HSE06 + SOC gives monoclinic Ag3AsO4 [C2/c] an intrinsic Seebeck coefficient along the direction of highest electrical conductivity at 900 K of -564 μV/K, a thermopower S at 900 K (undoped, direction of second-highest electrical conductivity) of -552 μV/K and an intrinsic Seebeck coefficient along the least conductive principal axis at 900 K of -554 μV/K.
r²SCAN gives Ba3P14 [P21/c] a one-dimensional rms displacement of Ba atoms at 0 K of 0.046 angstrom and a one-dimensional rms displacement of P atoms at 0 K of 0.058 angstrom.
r²SCAN gives triclinic BiMgO(AsO4) [P-1] (at 600 K) a phonon frequency below which 50% of the heat is carried for a grain size of 100 nm of 50 1/cm and a phonon frequency below which 90% of the heat is carried for a grain size of 100 nm of 290 1/cm.
r²SCAN gives Cu2ZnGeSe4 [I-4] a maximum thickness-shear-mode (TSM) coupling coefficient k² of 0.0 %, a largest thin-film piezoelectric coefficient e31,f of 0.07 C/m² and a max. energy harvesting FoM of 0 GPa.
r²SCAN predicts that 10H-ZnS has a longitudinal e_max of 0.16 C/m², a largest longitudinal piezoelectric modulus d of 1.6 pC/N, a max. shear d coefficient of 2.6 pC/N, an absolute value of the hydrostatic piezoelectric charge coefficient of 0.1 pC/N, a piezoelectric voltage constant g33 maximized over crystal orientation of 20.8 mV m/N and a largest squared thickness coupling factor of 0.2 %.
r2SCAN + SOC predicts that CB electrons in tetragonal MgCd2ZnTe4 [I-4] has a 300 K Seebeck coefficient when doped to 1e+18 carriers per cubic centimeter of -236 μV/K, a 300 K Seebeck coefficient when doped to 1e+19 carriers per cubic centimeter of -84 μV/K and a 300 K Seebeck coefficient when doped to 1e+20 carriers per cubic centimeter of -25 μV/K.
r²SCAN gives monoclinic Ga2Se2S [Cc] a wavenumber of the most intense Raman band of 171 1/cm, a percentage of the total Raman spectral area in the strongest line of 35, a scattering efficiency of the strongest Raman line of 1400 ×10⁻⁹ per cm per sr, a total Raman scattering efficiency S of 3900 ×10⁻⁹ per cm per sr and an orientationally averaged clamped-ion permittivity of 6.21.
HSE06 + SOC predicts that holes in Ba8As5F [I-4] has a 900 K Seebeck coefficient when doped to 1e+18 carriers per cubic centimeter of 673 μV/K, a 900 K Seebeck coefficient when doped to 1e+19 carriers per cubic centimeter of 476 μV/K, a 900 K Seebeck coefficient when doped to 1e+20 carriers per cubic centimeter of 282 μV/K and a 900 K Seebeck coefficient when doped to 1e+21 carriers per cubic centimeter of 112 μV/K.
r2SCAN+rVV10 gives rhombohedral SrAl2Sb2 [R-3m] (remark: may be too low, without LO-TO splitting) a maximum phonon frequency of 411 1/cm.
HSE06 + SOC gives tetragonal Cu2InAlS4 [I-42m] an intrinsic electron or hole concentration at 900 K of 9.9e+14 per cm³.
r²SCAN predicts that SmTaO4 [P2/c] has a highest infrared-active longitudinal optical mode frequency of 829 1/cm.
r2SCAN + SOC gives CB electrons in anhydrite (CaSO4) [Cmcm] a peak relaxation-time-normalized power factor at room temperature of 3.0 ×10¹⁰ W/(m K² s), a peak relaxation-time-normalized power factor at 600 K of 8.3 ×10¹⁰ W/(m K² s) and a peak relaxation-time-normalized power factor at 900 K of 15 ×10¹⁰ W/(m K² s).